Simulation summary

r2SCAN+rVV10 on r2SCAN geometries gives (111) cleavage with Ti replacing Ir atoms at the fracture plane in Ir [Fm-3m] (Γ_Ti = 3.91 nm⁻² (1 per 4 primitive 2D cells), cell charge q = 0, cleaved between atomic planes spaced by 2.22 Å) (remark: not checked against measurements) a W_sep(with Ti) − W_sep(pure) per Ti atom for rigid cleavage of 0.48 eV, a rigid-block cohesive strength estimated at the separation of maximum traction in r2SCAN of 45.5 GPa and a peak traction change Δσ_max/σ_max,0 relative to the pure crystal (estimated at the r²SCAN peak opening) of 0.9 %.